The (110) surface of ThSi2-type BaGe2 in I41/amd (10.0 Å film) was studied in BLYP (remark: doubtful: it includes the strain energy of another functional's geometry), where its surface energy σ equals 0.31 J/m². Within PET-OMat-S (machine-learned potential), a (001) slab of BaMoS4 in I41/a (8.1-Å-thick slab) is found to have a surface energy σ of 0.11 J/m². Within DFT-PBE, the (101) surface of MoNi in P4/mmm (10.7 Å film) (remark: doubtful: it includes the strain energy of another functional's geometry) is found to have a surface energy σ of 2.24 J/m². A (001) slab of C11b NbSi2 in I4/mmm (12.2-Å-thick slab) was studied in DFT-r2SCAN (remark: doubtful: it includes the strain energy of another functional's geometry), where its surface energy σ equals 1.84 J/m². Within DFT-r2SCAN, a (001) slab of TiSe in Pnma (9.4-Å-thick slab) is found to have a surface energy σ of 1.11 J/m². A (10-10) slab of wurtzite InP (14.4-Å-thick slab) was studied in Vashishta (force field), where its surface energy σ equals 0.50 J/m². In experiments on InP (F-43m), the surface energy is 0.86 J/m² ((110) face, fracture surface energy). Within MACE-MPA-0 (machine-learned potential), a (110) slab of LaZn2 in Imma (3.9-Å-thick slab) is found to have a surface energy σ of 0.98 J/m². A (110) slab of zinc-blende ZnSe (6.0-Å-thick slab) was studied in DFT-PBE (remark: doubtful: it includes the strain energy of another functional's geometry), where its surface energy σ equals 0.42 J/m². In experiments on it, the surface energy is 0.6 J/m² ((110) face, fracture energy, fracture experiments). Within PBE+D3(BJ), a (11-20) slab of InB3P2Sb2 in R3m (7.4-Å-thick slab) (remark: doubtful: it includes the strain energy of another functional's geometry) is found to have a surface energy σ of 0.89 J/m². A (001) slab of Si2C in Fd-3m (10.1-Å-thick slab) was studied in DFT-PBE (remark: doubtful: it includes the strain energy of another functional's geometry), where its surface energy σ equals 0.71 J/m². Within DFT-PBEsol, a (110) slab of rock-salt SrSe in Fm-3m (6.6-Å-thick slab) is found to have a surface energy σ of 0.85 J/m². A (110) slab of TiTaSi4 in F222 (6.3-Å-thick slab) was studied in DFT-PBE, where its surface energy σ equals 2.42 J/m².